{"formula": "tetragonal CrNbP₂W₂", "sg": "P4mm", "case": "Ti on the Nb site (TiNb), 1-in-4 replacement", "xc": "PBE", "remark": "doubtful: the cell, or its vacuum, may be too small for this result", "average distance from the dopant site to its 14 nearest neighbors [angstrom]": 2.819}
{"formula": "trigonal Al₃Ga₃N₅P", "sg": "P3m1", "case": "Cd on the Ga site (CdGa) (site 2 of 3), 1-in-9 replacement", "xc": "PBE", "a-axis lattice constant [angstrom]": 3.278, "c-axis length [angstrom]": 16.24, "average distance from the dopant site to its 4 nearest neighbors [angstrom]": 2.238, "volume change per atom [%]": 1.008}
{"formula": "B27 SiTi", "xc": "PBE", "volume [A^3/atom]": 14.9}
{"formula": "tetragonal AgSrZn₂", "sg": "P4/mmm", "case": "(110) surface, film thickness 12.1 Å", "xc": "r2SCAN", "density of states within about 0.2 eV of the Fermi energy [states/eV per atom]": 0.480}
{"formula": "cubic Au₃W", "sg": "Fm3̄m", "xc": "PBE", "enthalpy of formation [eV per atom]": 0.53}
{"formula": "rhombohedral Ga₂PSb", "sg": "R3m", "case": "neutral Ga vacancy (VGa) (next to 1 P and 3 Sb), pure-element reservoirs, 32-atom supercell", "xc": "MACE-MPA-0 (machine-learned potential)", "defect formation energy [eV]": 1.33}
{"formula": "orthorhombic Ge₅Sn", "sg": "Imm2", "case": "(010) surface, film thickness: 12.4 Å, termination: H", "xc": "PBEsol", "E_vac − E_CBM [eV]": 3.94}
{"formula": "ZnCdTe2", "sg": "Pmc21", "xc": "PBEsol", "volume [A^3/atom]": 30.9}